DFT results

[r2SCAN meta-GGA] FrYPo2 (space group P63/mmc), I substitutional on Po, 25% I-doped: lattice constant a = 4.625 Å, lattice constant c = 18.51 Å, mean distance from the doped site to its 3 nearest neighbours = 3.250 Å, change in volume per atom = -1.279 %